Simulation summary

Calculations on MnFeCo2Ni4 intermetallic (Pmm2) (uniaxial strain ∥ [001]: +1.2%) with MEAM (force field) yield a volume per atom of 11.3 Å^3/atom. With PBE+D3(BJ), we obtain for Ga2TeSe (P-6m2) (P-6m2-ordered, unlike-pair fraction 30%) a volume per atom of 27.3 Å^3/atom.